DFT results

## a-InGaZnO₄ model prepared by cooling at 3 K/ps, O atom (bonded to 2 In and 2 Ga; 3.97 Å from the defect) at an O vacancy (charge +2; the missing O was bonded to 2 In and 1 Ga; nearest metals In at 2.5 Å, In at 2.6 Å, Ga at 2.6 Å, Ga at 3.2 Å and Zn at 3.2 Å)
r2SCAN results
remark: such values missed their lab check; a learned potential made the glass
quadrupole coupling C_Q of ¹⁷O: -1.95 MHz
field-gradient asymmetry η: 0.79